| Crystal | Space group | Method | Remark | Formation enthalpy [eV/atom] |
|---|---|---|---|---|
| HfN4Ti2V | P2/m, no. 10 | AM05 | doubtful | -1.87 |
| HgTe6Zn5 | P3m1, no. 156 | LDA | - | -0.35 |
| AlI2Pb2Pd3 | Imm2, no. 44 | PET-OMat-S (machine-learned potential) | doubtful: it includes the strain energy of another functional's geometry | -0.30 |
| Ge2La3N3O4 | I-4m2, no. 119 | r²SCAN+D3(BJ) | doubtful: it includes the strain energy of another functional's geometry | -2.06 |